First-principles data

crystal, system, theory, remark, result
amorphous Al2O3 with 7.2 OH per nm², "reaction [C7H5O2]* + MoCl5 → Cl* + [C7H5O2]MoCl4* at a full inhibitor layer of benzoic acid (bound by PhCOOH + OH* → C7H5O2* + H2O; 4.5 per nm²), 1.11 nm² cell", optB88-vdW//r²SCAN+rVV10, "not checked against measurements; from a constrained structure, not a true saddle; one patch of a glass that a learned potential made; the slab has a lower form", apparent activation energy relative to the separated reactants 3.21 eV; activation energy from the adsorbed state 3.89 eV
clean (110) facet of W, "reaction Hf(NMe2)4 → C8H23HfN4* + H* (by C-H scission; Hf(NMe2)4 = tetrakis(dimethylamido)hafnium) at a full inhibitor layer of diethyl disulfide (bound by Et2S2 → 2 C2H5S*; 2.7 per nm²), less one molecule per cell,, slab cell with a surface area of 1.48 nm²", optB88-vdW//r²SCAN+rVV10, not checked against measurements; an unconfirmed saddle, "apparent activation energy relative to the separated reactants -0.36 eV; activation energy from the adsorbed state 0.78 eV; ΔE‡ shift of the TS level by the inhibitor (inhibited − uninhibited, best site on each) 2.57 eV"
clean (111) facet of Cu, "reaction Ru(PhEt)(Et-chd) → Ru(Et-chd)* + PhEt* (Ru(PhEt)(Et-chd) = (1-ethyl-1,4-cyclohexadiene)(ethylbenzene)ruthenium) at a full inhibitor layer of aniline (bound by aniline → C6H6N* + ½ H2; 5.4 per nm²), slab cell with a surface area of 1.48 nm²", r²SCAN+rVV10, "not checked against measurements; a higher saddle may lie on the way; a surface atom is drawn up, over an unknown barrier; from a constrained structure, not a true saddle", "apparent activation energy relative to the separated reactants 2.21 eV; activation energy from the adsorbed state 2.90 eV; ΔE‡ shift of the TS level by the inhibitor (inhibited − uninhibited, best site on each) 2.66 eV"
amorphous HfO2 with 6.7 OH per nm², "reaction [C6H5FN]* + HfCl4 → Cl* + [C6H5FN]HfCl3 at a full inhibitor layer of FC6H4NH2 (bound by FC6H4NH2 + OH* → C6H5NF* + H2O; 3.3 per nm²), less one molecule per cell,, 1.19 nm² cell", rev-vdW-DF2//r²SCAN+rVV10, "not checked against measurements; from a constrained structure, not a true saddle; one patch of a glass that a learned potential made", apparent activation energy relative to the separated reactants -1.00 eV; activation energy from the adsorbed state 1.34 eV
Ru(0001) surface covered by disordered RuO2 with 3.8 OH/nm² (Ru native-oxide model), "reaction Ru(chd)(CO)3 → Ru(chd)(CO)2* + CO (Ru(chd)(CO)3 = tricarbonyl(1,3-cyclohexadiene)ruthenium), slab cell with a surface area of 1.57 nm²", r²SCAN+rVV10, this method missed its lab check on barriers; a structure isn't fully relaxed; one patch of a glass that a learned potential made; other bonds change too, apparent activation energy relative to the separated reactants -0.40 eV; largest barrier from a minimum on the path itself 1.32 eV
clean (110) facet of Mo, "reaction Mo(MeCp)(CO)2(NO) → O* + C8H7MoNO2* (Mo(MeCp)(CO)2(NO) = dicarbonyl(methylcyclopentadienyl)(nitrosyl)molybdenum) at a full inhibitor layer of aniline (bound by aniline → C6H6N* + ½ H2; 2.6 per nm²), slab cell with a surface area of 1.54 nm²", rev-vdW-DF2//r²SCAN+rVV10, "not checked against measurements; other bonds change too; the inhibitors move aside, over an unknown barrier", "apparent activation energy relative to the separated reactants 0.00 eV; activation energy from the adsorbed state 0.61 eV; ΔE‡ shift of the TS level by the inhibitor (inhibited − uninhibited, best site on each) 6.15 eV"
clean (100) surface of TiN, "reaction Mn(EtCp)2 → C14H17Mn* + H* (by C-H scission, on the surface's metal atoms; Mn(EtCp)2 = bis(ethylcyclopentadienyl)manganese), slab cell with a surface area of 1.16 nm²", optB88-vdW//r²SCAN+rVV10, r2SCAN+rVV10 missed its lab check on barriers; crowded by its periodic images; the gas's spin state is unsure, apparent activation energy relative to the separated reactants -2.15 eV
bare Ru(0001), "reaction Ru(acac)3 → C15H20O6Ru* + H* (by C-H scission; Ru(acac)3 = tris(acetylacetonato)ruthenium), 1.57 nm² cell", optB88-vdW//r²SCAN+rVV10, r2SCAN+rVV10 missed its lab check on barriers, apparent activation energy relative to the separated reactants -2.72 eV